## CsF4MgTl [I4mm]
LDA results
average electron effective mass: 0.62 m₀

## AlBa2Zn [R3m]
r2SCAN results
theoretical bandgap energy: 0.0 eV

## Ti12C3ON2 [Cmm2]
r2SCAN results
atomic volume: 13 A^3/atom

## Hf2PtSe10Sn2 [Cm], two-dimensional structure, 1 monolayer
r2SCAN+rVV10 results
VBM depth below vacuum: 6.0 eV

## MgPd8 [I4/mmm], (100) surface plane, 8.3 Å thick layer
HSE06 results
remark: doubtful: it includes the strain energy of another functional's geometry
surface energy σ: 1.6 J m⁻²

## Ni3Cu3S8 [R-3m]
HSEsol results
N(E) within ~0.4 eV of E_F: 0.452 states/eV per atom

## F5H2K2MnO [P21/m], P at the O position, on 1 of 4 sublattice sites
r2SCAN+rVV10 results
remark: not the ground state; doubtful: it includes the strain energy of another functional's geometry
substitutional energy: 5.0 eV

## Hf2SiGeO8 [I-4m2]
PBEsol results
average electron effective mass: 0.55 m₀

## Au2BaLaZn2 [P-3m1], Ga at the Zn position, on 1 of 8 sublattice sites
PBEsol results
N(E) within ~0.4 eV of E_F: 0.704 states/eV per atom

## Ag4Ca5Ga2La [Cmmm], closely spaced dopants
HSE06 results
N(E) within ~0.4 eV of E_F: 0.559 states/eV per atom

## antifluorite dimagnesium germanide [Fm-3m]
HSE06 results
theoretical bandgap energy: 0.5 eV
lab value: band gap 0.57 eV (0 K, indirect)

## AuBaMgZn [R3m], (11-20) surface plane, 4.7 Å thick layer
rev-vdW-DF2 results
theoretical bandgap energy: 0.0 eV

## Li2ThTl2S4 [C2/m], neutral S-on-Tl antisite, 36-atom cell
r2SCAN results
average nearest-neighbor outward relaxation at the defect site: 0.105 angstrom
largest atomic shift in the host crystal: 1.211 angstrom

## Al5In3N6P2 [P3m1]
r2SCAN+SOC results
N(E) within ~0.4 eV of E_F: 0.053 states/eV per atom

## Cu9Ga5Y3Zn [R32], middle pair
PET-OMat-S (machine-learned potential) results
pair binding energy (negative = bound): -0.020 eV

## MgS2Zn [Pmc21], (010) surface plane, 20.3 Å thick layer
mBEEF results
remark: doubtful: it includes the strain energy of another functional's geometry
surface energy σ: 0.6 J m⁻²

## Hf5S8Se2 [P3m1], neutral Se vacancy (site 2 of 2), 45-atom cell, chemical potentials of the pure elements
r2SCAN+D3(BJ)-ATM results
E_f: 3.9 eV

## C2NbTi [P4/mmm], neutral antisite Ti on the Nb sublattice, supercell of 32 atoms
PBEsol results
N(E) within ~0.4 eV of E_F: 0.297 states/eV per atom

## As2SSe2 [C2/m], Si at the As position (6-fold site), on 1 of 12 sublattice sites
mBEEF results
remark: doubtful: it includes the strain energy of another functional's geometry
substitutional energy: -0.3 eV

## BaIn3Mg [I-4m2], (100) surface plane, 9.5 Å thick layer
PET-OMat-S (machine-learned potential) results
surface energy σ: 0.6 J m⁻²

## C3HfTi5 [C2/m], neutral C vacancy (site 1 of 4), 36-atom cell, chemical potentials of the pure elements
PET-OMAD-S (machine-learned potential) results
E_f: 2.4 eV

## ScZrPd4Ga2 [P-6m2]
HSE06 results
N(E) within ~0.4 eV of E_F: 0.471 states/eV per atom

## BrCs2HfI5 [I4mm], S at the Br position, on 1 of 4 sublattice sites
r2SCAN results
lattice parameter a: 8.307 angstrom
cell parameter along the c axis: 11.50 angstrom
mean shortest interatomic distance from the doping site: 2.288 angstrom
relative variation of the volume per atom: -0.958 %

## BaSr [P-3m1], (10-10) surface plane, 14.7 Å thick layer
WC results
remark: doubtful: it includes the strain energy of another functional's geometry
surface energy σ: 0.4 J m⁻²